Q: What does DFT (r2SCAN) give for an O atom (bonded to 3 Ga at 1.85 to 1.93 Å) in amorphous Ga2O3 (defect-free, quenched sample 2) (remark: such values missed their lab check; a learned potential made the glass)?
A: The C_Q(¹⁷O) is 5.08 MHz and the asymmetry parameter η of the electric field gradient tensor is 0.47.

Q: What does hybrid DFT (HSE06) give for YRh2Si (space group P63/mmc) (r2SCAN structure)?
A: The areal ballistic conductance for transport normal to the (0001) plane is 0.444 ×10¹⁵ S/m², the areal ballistic conductance for transport normal to the (10-10) plane is 0.143 ×10¹⁵ S/m², the areal ballistic conductance for transport normal to the (11-20) plane is 0.143 ×10¹⁵ S/m² and the areal ballistic conductance for transport normal to the (10-11) plane is 0.197 ×10¹⁵ S/m².

Task: estimate the ωB97X-D3(BJ) result for the product complex (PC) for the ligand exchange Pt(CH<sub>2</sub>CHCH<sub>2</sub>)<sub>2</sub>(g) + SiH<sub>2</sub>Cl<sub>2</sub>(g) → Pt(CH<sub>2</sub>CHCH<sub>2</sub>)Cl(g) + SiH<sub>2</sub>ClCH<sub>2</sub>CHCH<sub>2</sub>(g) (spin-zero state).
Answer: d(Pt–C) for the bond broken by the reaction 2.19 Å, Pt-C Mayer bond order (bond broken by the reaction) 1.05, d(Si–Cl) for the bond broken by the reaction 3.93 Å, Si-Cl Mayer bond order (bond broken by the reaction) 0.00, platinum–chlorine distance for the bond that the reaction forms 2.33 Å and Pt-Cl MBO (bond formed on reaction) 0.76

Q: What does transition-state theory on ωB97M-V//r2SCAN+rVV10 give for the reaction HexSH → C6H13S* + H* (by S-H scission, opening one of the surface's Si-O bonds; HexSH = hexanethiol) on SiOCH, modeled as methylated amorphous SiO<sub>2</sub> with 2.8 Si-CH<sub>3</sub> and 1.4 OH per nm² (1.45 nm² supercell, gas pressure 10 Pa) (remark: r2SCAN+rVV10 missed its lab check on sticking probabilities; one patch of a glass that a learned potential made; the slab may have a lower form; with estimated vibrations)?
A: The log10(k/s⁻¹) from the adsorbed state at 250 °C is -7.7.

Q: What does ωB97M-V//ωB97X-D3(BJ) give for the gas-phase dissociation GaH3(NCMe) → GaH2(NCMe) + H (NCMe: acetonitrile) (remark: not checked against measurements)?
A: The bond dissociation energy D_0 is 3.50 eV.

Task: estimate the detailed balance with unit sticking on rev-vdW-DF2 result for Co/Si-terminated CoSi(100) with adsorbed HCHO (remark: this method missed its lab check on binding energies).
Answer: log10 k<sub>des</sub>(200 °C) in s⁻¹ 2.1, log10 k<sub>des</sub>(300 °C) in s⁻¹ 4.7 and log10 k<sub>des</sub>(400 °C) in s⁻¹ 6.4

Q: What does r2SCAN+rVV10 give for H2O2 adsorbed on bare TiN(100) (coverage 0.86 per nm², intact) (remark: this method missed its lab check; at best metastable, as a reacted form is lower in r2SCAN+rVV10)?
A: The adsorption energy (negative if bound) is -0.97 eV.

Q: What does DFT (r2SCAN) give for a Ga atom (bonded to 4 O at 1.81 to 1.87 Å) (the higher in coupling of 2 such) in InGaZnO<sub>4</sub> with an amorphous structure (pristine, quenched model 5) (remark: such values missed their lab check; a learned potential made the glass)?
A: The ⁷¹Ga quadrupole coupling C_Q (eQV_zz/h) is 16.8 MHz and the asymmetry parameter η of the electric field gradient tensor is 0.47.